crystal, system, method, remark, result
interstitial H in the Si3N4/Si(111) interface region, "z = 0.6 Å into a-Si3N4 (z = 0 at interface 1), nearest bonded atoms 1 N at q = +1 and 1 Si at q = -1", HSE06 hybrid DFT, one site in one model, "net magnetic moment (spin only) in charge state +1 0.00 Bohr magnetons; shortest bond length of the H atom, to N, charge state +1 1.023 angstrom; net atomic charge on the H atom from IAO population analysis, charge state +1 0.32 e"
interstitial In near the interface of amorphous HfO2 on amorphous In3GaZn2O8, "0.7 Å into the amorphous In3GaZn2O8 from interface 1, bonded to 5 O at charge +3, bonded to 1 Hf + 3 O + 1 Zn at charge +1", HSE06 hybrid DFT, one site in one model, "net magnetic moment (spin only) in charge state +2 1 Bohr magnetons; shortest bond length of the In atom, to O, charge state +2 2.090 angstrom; net atomic charge on the In atom from IAO population analysis, charge state +2 0.78 e; peak single-atom spin from Hirshfeld population analysis, on In, in the +2 charge state 0.38 Bohr magnetons"
an O vacancy with added NH near the interface of amorphous SiO2 on amorphous InGaZnO4, 3.3 Å into the amorphous InGaZnO4 from interface 1, HSE06 hybrid DFT, one site in one model; the passivant doesn't stay bonded at the defect; its depth differs with its charge, net magnetic moment (spin only) in charge state +6 0.00 Bohr magnetons
Nb on Hf's site near the interface of monoclinic HfO2(001) on amorphous SiO2, "depth 1.0 Å into m-HfO2 measured from interface 2, 7 O neighbours", HSE06 hybrid DFT, one site in one model, "net magnetic moment (spin only) in charge state +1 0.00 Bohr magnetons; shortest bond length of the Nb atom, to O, charge state +1 1.793 angstrom; net atomic charge on the Nb atom from IAO population analysis, charge state +1 1.87 e"
near-interface V_Ga for SiO2 on polar-face GaN, "depth 3.9 Å in GaN, interface 2 = N-polar (000-1) GaN meeting SiO2, 4 N nearest neighbours", HSE06 hybrid DFT, one site in one model, "net magnetic moment (spin only) in charge state 0 3 Bohr magnetons; minimum N–N distance across the vacancy (q = 0) 3.41 angstrom; peak single-atom spin from Hirshfeld population analysis, on N, in the 0 charge state 0.73 Bohr magnetons"
nitrogen on the oxygen site near the SiO2/Si3N4 interface, "a-SiO2 side, 5.2 Å from interface 2, site with 2 Si nearest neighbors", HSE06 hybrid DFT, one site in one model, "net magnetic moment (spin only) in charge state -1 0.00 Bohr magnetons; shortest bond length of the N atom, to Si, charge state -1 1.734 angstrom; net atomic charge on the N atom from IAO population analysis, charge state -1 -1.14 e"
H-decorated V_Ga near the Al2SiO5/GaN(0001) interface, "3.5 Å deep in GaN, interface 1, Ga-face (0001) GaN/Al2SiO5", HSE06 hybrid DFT, one site in one model; the defect moves or rebonds away from this site, "net magnetic moment (spin only) in charge state +2 0.00 Bohr magnetons; shortest bond length of the H atom, to N, charge state +2 1.051 angstrom; net atomic charge on the H atom from IAO population analysis, charge state +2 0.29 e"
O interstitial near the amorphous Al2O3/bixbyite In2O3(001) interface, "2.7 Å inside amorphous Al2O3 from interface 2, 1×Al + 1×In + 1×O bonding in charge state +2, 2×Al + 2×In in charge state -2", HSE06 hybrid DFT, one site in one model; the defect moves or rebonds away from this site; its depth differs with its charge, "net magnetic moment (spin only) in charge state -2 0.00 Bohr magnetons; shortest bond length of the O atom, to Al, charge state -2 1.833 angstrom; net atomic charge on the O atom from IAO population analysis, charge state -2 -0.87 e"
interstitial oxygen near the interface between amorphous La2O3 and the underlying amorphous SiO2, "host: amorphous La2O3, depth from interface 1: 4.4 Å, coordination at charge +2: 2 La + 1 Si, at charge -2: 2 La + 1 Si", HSE06 hybrid DFT, one site in one model; the defect moves or rebonds away from this site; its depth differs with its charge, "net magnetic moment (spin only) in charge state +1 1 Bohr magnetons; shortest bond length of the O atom, to Si, charge state +1 1.594 angstrom; net atomic charge on the O atom from IAO population analysis, charge state +1 -0.88 e; peak single-atom spin from Hirshfeld population analysis, on O, in the +1 charge state 0.56 Bohr magnetons"
interstitial sodium near the interface between amorphous Al2O3 and the underlying amorphous InGaZn4O7, "1.4 Å into the amorphous Al2O3 from interface 1, bonded to 6 O at charge +1", HSE06 hybrid DFT, one site in one model, "net magnetic moment (spin only) in charge state +1 0.00 Bohr magnetons; shortest bond length of the Na atom, to O, charge state +1 2.047 angstrom; net atomic charge on the Na atom from IAO population analysis, charge state +1 0.84 e"
one Br atom on free-standing graphene with a divacancy, where it lands, HSE06-D3(BJ) on r2SCAN+rVV10 geometries, the spin state depends on the k-mesh, M_tot (spin) 1 Bohr magnetons
interstitial H near the interface of amorphous Al2O3 on ZnO(11-20), "z = 1.9 Å into a-Al2O3 (z = 0 at interface 1), nearest bonded atoms 1 O at q = +1 and 1 Al at q = -1", HSE06 hybrid DFT, one site in one model, "net magnetic moment (spin only) in charge state 0 1 Bohr magnetons; net atomic charge on the H atom from IAO population analysis, charge state 0 0.01 e; peak single-atom spin from Hirshfeld population analysis, on H, in the 0 charge state 0.41 Bohr magnetons"
O vacancy with added H near the interface of SiO2 on the polar faces of 4H-SiC, "0.7 Å deep in amorphous SiO2 measured from interface 2, SiO2 on the (000-1) C face of 4H-SiC", HSE06 hybrid DFT, one site in one model, "net magnetic moment (spin only) in charge state -1 0.00 Bohr magnetons; shortest bond length of the H atom, to Si, charge state -1 1.448 angstrom; net atomic charge on the H atom from IAO population analysis, charge state -1 -0.18 e"
oxygen vacancy (V_O) in the vicinity of the β-Ga2O3(-201)/amorphous SiO2 interface, "a-SiO2 side, 1.3 Å from interface 2, site with 2 Si nearest neighbors", HSE06 hybrid DFT, one site in one model, "net magnetic moment (spin only) in charge state +1 1 Bohr magnetons; minimum Si–Si distance across the vacancy (q = +1) 5.35 angstrom; peak single-atom spin from Hirshfeld population analysis, on Si, in the +1 charge state 0.67 Bohr magnetons"
interstitial hydrogen near the interface between amorphous La2O3 and the underlying amorphous HfO2, "0.1 Å inside a-La2O3 from interface 1, coordinated by 1 O (q = +1) or by 1 Hf and 2 La (q = -1)", HSE06 hybrid DFT, one site in one model, "net magnetic moment (spin only) in charge state -1 0.00 Bohr magnetons; shortest bond length of the H atom, to Hf, charge state -1 2.073 angstrom; net atomic charge on the H atom from IAO population analysis, charge state -1 -0.28 e"
single N2 on free-standing 1L 1H-MoS2 (one molecule) with one Mo and all six of its S neighbours missing, physically adsorbed, RPBE-D3(0) on r2SCAN+rVV10 geometries, the molecule can also react with the sheet, M_tot (spin) 6 Bohr magnetons